{"compound": "Ir4Cu", "space_group": "I4/m", "method": "DFT (LDA)", "computed bandgap energy [eV]": 0.00}
{"compound": "Sc2InGaO6", "space_group": "R3", "system": "+0.75% uniaxial strain along [11-20]", "method": "DFT-HSE06", "computed bandgap energy [eV]": 4.86}
{"compound": "Zr3Ta4C7", "space_group": "R3m", "system": "under biaxial strain of -4.5% in the (0001) plane", "method": "DFT-PBEsol", "computed bandgap energy [eV]": 0.00}
{"compound": "Y4BSeS2", "space_group": "Cmmm", "method": "DFT-HSE06", "computed bandgap energy [eV]": 0.00}
{"compound": "C2H6Cl2STe", "space_group": "P21", "system": "with the lattice vectors of C2H6Cl2SSe", "method": "HSEsol", "computed bandgap energy [eV]": 3.32}
{"compound": "La2CrAlO6", "space_group": "P4/mmm", "system": "on the lattice of Ac2CrAlO6", "method": "DFT-HSE06", "computed bandgap energy [eV]": 3.52}
{"compound": "ZrPtS4", "space_group": "P2/m", "system": "-1% biaxial strain in the (100) plane", "method": "rev-vdW-DF2", "computed bandgap energy [eV]": 0.55}
{"compound": "ScPd5As", "space_group": "P4/mmm", "method": "DFT-r2SCAN", "computed bandgap energy [eV]": 0.00}